First-principles data

1. WTiC2 in P-6m2: DFT-PBE computed bandgap energy 0.00 eV